Calculated properties

Crystal, Symmetry, Case, Method, Remark, Result
K1 Se4 Te1 Tl1, No. 8, "neutral Te vacancy (V_Te), relative to the pure elements, supercell of 28 atoms", revTPSS, doubtful: it includes the strain energy of another functional's geometry, formation energy E_f 1.35 eV
Hf2TaS4Se2, P-1, "Cl substituting for Se, 1 in 8", rev-vdW-DF2, -, average DOS within approximately ±0.4 eV of the Fermi level 0.300 states/eV per atom
C3 Hf1 Mo1 Ta2, No. 160, "substitutional Pb impurity at the Ta site (Pb_Ta) (site 1 of 2), substituted fraction x = 1/8", PET-OMat-S (machine-learned potential), -, substitution energy E_sub 3.60 eV
(110) Co1 Mn1 Rh1 Zn1 surface, No. 216, 4.1 Å thin film, DFT (PBEsol), -, mean distance to the closest neighbouring atom 2.473 Å; film thickness measured between the outermost atomic centers 2.652 Å; minimum interatomic distance 2.433 Å